First-principles data

second intermediate in the aqueous cleavage of the Si-O bond of Si(OH)3-OSO2OH (a cluster model of SiO2 in sulfuric acid) by HO2⁻ (keeping its O-O bond), 3 further explicit waters, etchant at 1 mol/L, associative path; at this point: adduct; ωB97M-V/SMD//B3LYP-D4; Si-O Wiberg bond order (bond to the leaving group) 0.46; intrinsic atomic orbital charge on the central Si 1.85 e; intrinsic atomic orbital charge on the leaving O -0.97 e
hydroxylated α-Al2O3(1-102), with 4.1 terminal OH and 4.1 bridging OH per nm², band of the O-H stretch of OH bonded to Al and Hf (the lower in wavenumber of 2 such; one mode per cell) at the reacting site after the step O-H* + HfCl4 → O-HfCl3* + HCl, 1.2 nm² cell; r2SCAN+rVV10 (remark: not checked against measurements; the product may have lower forms); infrared intensity (per cell, field normal to the surface) 1.2 km/mol
4H-SiC(0001) with one OH on every top-layer Si atom, ordered monolayer of the aminosilane C12H29NSi (O-H* + R-SiMe2(NMe2) → O-SiMe2R* + HNMe2, R = octyl); r2SCAN+rVV10 on rev-vdW-DF2 geometries (remark: not checked against measurements; on the hexagonally stacked one of this polytype's two terraces; a small difference, which magnifies errors); reaction energy per added molecule (on going from 2.04 to 2.44 per nm², negative if favourable) 0.5 eV; reaction energy per added molecule (on going from 2.44 to 3.05 per nm², negative if favourable) -1.1 eV
BAs (space group F-43m) doped with 5.7×10²⁰ cm⁻³ Se occupying 1.56% of the As sublattice, periodic array of neutral dopants, at the undoped r2SCAN lattice, no spin-orbit coupling; TASK on r2SCAN geometries (remark: not checked against measurements); dopant scattering potential for electrons (rms matrix element times cell volume, between states 0.66 Å⁻¹ apart and 0.01 eV from the band edge) 7 eV Å³
bare Ru(0001), band of the skeletal bend at CH bonded to two C and Ru (mixed with the bend of CH bonded to two C and Ru; skeletal bend at Ru bonded to two C and 9 Ru; the higher in wavenumber of 2 such; one mode per cell) at the reacting site before the step C5H5* + H* → CpH (earlier: CpH dissociates at a bond to H), 1.0 nm² cell; r2SCAN+rVV10; share of the named motion in the band 40 %
amorphous In-Zn oxide (In:Zn = 1:3), O atom (bonded to 1 In and 3 Zn; 3.08 Å from the defect) at an O vacancy holding one H (charge +1; as H on metal; the missing O was bonded to 1 In and 3 Zn; nearest metals Zn at 2.0 Å, Zn at 2.1 Å, In at 2.4 Å, Zn at 2.8 Å and Zn at 3.4 Å); LAK on r2SCAN geometries (remark: such values missed their lab check; a learned potential made the glass); quadrupole coupling C_Q of ¹⁷O 2.80 MHz
initially bare Au(100), after adsorbing 23.8 H per nm², removal of one surface atom as AuH(g), 1.34 nm² cell; RPBE//r2SCAN+rVV10 (remark: not checked against measurements; a rebuilt layer, which a real surface needn't reach; an upper bound); removal energy (at the easiest site found, with any ligands taken from the surface) 1.03 eV
amorphous In-Ga-Zn oxide (In:Ga:Zn = 2:3:1), Ga atom (bonded to 5 O; to 4 O without the defect; 2.47 Å from the defect) at interstitial H (charge +1; as a hydroxyl; nearest metals Ga at 2.4 Å, Ga at 2.5 Å, Ga at 2.9 Å, Ga at 2.9 Å and In at 3.4 Å); DFT (r2SCAN) (remark: such values missed their lab check; a learned potential made the glass); quadrupole coupling C_Q of ⁷¹Ga 10.5 MHz; field-gradient asymmetry η 0.14
rutile TiO2 with 1 Y for Ti and 1 P for Ti in 16 formula units, lowest arrangement found, stress-free, space group P1; r2SCAN+rVV10 (remark: not checked against measurements; the rutile cell can't hold a distortion that may lower it); calculated band gap 2.41 eV
reaction Rh(CH2CHCH2)(CO)* → Rh(CH2CHCH2)* + CO* on Si-terminated MnP-type RhSi(011) (axes b < a < c) precovered with 6.3 Cl per nm², 1.58 nm² cell; harmonic transition-state theory on RPBE//rev-vdW-DF2 (remark: the barrier may be far too high, as the path may not begin at the reactant's lowest pose); log10 of the forward rate constant in s⁻¹ (200 °C) 2.9; log10 of the forward rate constant in s⁻¹ (300 °C) 4.7; log10 of the forward rate constant in s⁻¹ (400 °C) 6.0; log10 of the backward rate constant in s⁻¹ (300 °C, per site at unit coverages) 1.7
reaction SiN(CH3)2* → N(CH3)2* + Si* on Ru/Si-terminated CsCl-type RuSi(110) precovered with 6.2 C per nm², 0.97 nm² cell; r2SCAN+rVV10//rev-vdW-DF2 (remark: the same calculation in rev-vdW-DF2 missed its lab check on clean surfaces' barriers; the surface itself rearranges; the layer rearranges into a higher form than its reference, and a lower one may exist; an adsorbed state may be short-lived; the saddle has no imaginary mode on a rigid slab; may include a further rebuilding of the surface; the barrier may be too low, as DFT didn't follow the whole path; the saddle is mainly another motion than the bond's breaking); activation barrier from the adsorbed reactant 1.05 eV
hydroxylated monoclinic HfO2(-111), with 2.3 terminal OH and 2.3 bridging OH per nm², N atom (in C6H18HfN3; bonded to 2 C and Hf, and to Hf of the surface; one of 2 alike) of the adsorbed product of the step O-H* + HfCp(NMe2)3 → O-Hf(NMe2)3* + CpH, coverage 0.76 per nm²; HSE06 ΔSCF on r2SCAN+rVV10 geometries (remark: not checked against measurements; the product may have lower forms); core-level N 1s binding-energy shift (relative to N bonded to 2 C and Hf in gaseous HfCp(NMe2)3, a mean over 3 such atoms) 0.32 eV
Ge(100)-(2×1)-H phase with all dimers doubly occupied as H–Ge–Ge–H, gain peak (mostly the C-H stretch of CH3 bonded to N; the higher in wavenumber of 2 such) in the infrared difference spectrum (after less before, reacting groups only, field normal to the surface, 20 cm-1 line width) of the step Ge-H* + Hf(NEtMe)4 → Ge-NEtMe* + HfH(NEtMe)3, 1.3 nm² cell; r2SCAN+rVV10 (remark: not checked against measurements; the product may have lower forms); infrared intensity gained (per cell, as that of one line of the same height) 23 km/mol
cubic In₂O₃, tungsten–oxygen complex (W_{In}–Oᵢ), charge +1, C1 symmetry, local vibrational mode: the highest of 5, mainly a stretch of W-O; PBEsol at r2SCAN's lattice (remark: its lab check passed, but had no case like this); harmonic wavenumber 828 cm-1
CH₃O adsorbed on the Al/Ru termination of RuAl(110); rev-vdW-DF2; shortest bond from adsorbate O to surface Al 1.97 Å; shortest bond from adsorbate O to surface Ru 2.34 Å; C-H bond length within the adsorbate 1.10 Å; C-O bond length within the adsorbate 1.45 Å
α-cristobalite SiO2(101) with 4.9 single silanols per nm², C atom (in C3NiO3; bonded to O and Ni; one of 3 alike) of the adsorbed product of the step Ni(CO)4 → Ni(CO)3* + CO, coverage 0.61 per nm²; r2SCAN on r2SCAN+rVV10 geometries (remark: the product may have lower forms); Bader charge of C (ground state) 0.97 e; range of the initial-state C 1s shifts over the like atoms (highest less lowest) 0.20 eV